Computed values

Within rev-vdW-DF2, Ti(cyclo[CCHCHCHCH])(N(CH3)2)3 adsorbed on Al-terminated Al3Ti(110) is found to have a closest Ti(ads)–Al(surf) contact of 2.90 Å, a closest N(ads)–Al(surf) contact of 2.01 Å, a closest C(ads)–Al(surf) contact of 2.12 Å, a maximum Ti-N bond length within the adsorbate of 2.21 Å, a maximum C-N bond length within the adsorbate of 1.48 Å and an adsorbate Ti–C bond length of 2.10 Å.